We ran DFT (r2SCAN) on Cl substituting for Ir at the Σ3 (112)[1-10] symmetric tilt grain boundary in CsCl-type IrAl (substituting on the most compressed Ir site, one solute atom per 0.88 nm²) (remark: not checked against measurements) and found that its solute segregation energy, referenced to a substitutional site in bulk IrAl (negative values favour segregation) is -0.57 eV.